DFT results

We ran transition-state theory on r²SCAN+rVV10 on RuO4 adsorbed on a full inhibitor layer of benzenethiol (bound by PhSH → C6H5* + S* + ½ H2; 1.9 per nm²), less one molecule per cell, on bare ruthenium(0001) (A = 1.57 nm² per cell) (remark: not checked against measurements; with estimated vibrations) and found that its log10 of the prefactor of molecular desorption in s⁻¹ at 250 °C is 17.7.
We ran transition-state theory on r²SCAN+rVV10 on H2 adsorbed on W(110)-(2×1)-O (0.5 ML, threefold hollow sites) (A = 1.13 nm² per cell) (remark: not checked against measurements) and found that its log10 of the prefactor of molecular desorption in s⁻¹ at 250 °C is 11.5, its base-10 logarithm of the rate constant for desorption of the intact molecule in s⁻¹ at 150 °C is 11.8, its base-10 logarithm of the rate constant for desorption of the intact molecule in s⁻¹ at 250 °C is 11.7, its base-10 logarithm of the rate constant for desorption of the intact molecule in s⁻¹ at 350 °C is 11.7 and its base-10 logarithm of the rate constant for desorption of the intact molecule in s⁻¹ at 450 °C is 11.6.
We ran transition-state theory on r²SCAN+rVV10 on H2 adsorbed on a full inhibitor layer of bis(dimethylamino)dimethylsilane (bound by SiMe2(NMe2)2 + H* → SiC4H12N* + C2H7N; 1.7 per nm²) on a-HfO2 (6.7 OH/nm²) (A = 1.19 nm² per cell) (remark: this method missed its lab check on layers' densities and losses; one patch of a glass that a learned potential made) and found that its log10 of the prefactor of molecular desorption in s⁻¹ at 250 °C is 12.0, its base-10 logarithm of the rate constant for desorption of the intact molecule in s⁻¹ at 150 °C is 12.4, its base-10 logarithm of the rate constant for desorption of the intact molecule in s⁻¹ at 250 °C is 12.3, its base-10 logarithm of the rate constant for desorption of the intact molecule in s⁻¹ at 350 °C is 12.2 and its base-10 logarithm of the rate constant for desorption of the intact molecule in s⁻¹ at 450 °C is 12.2.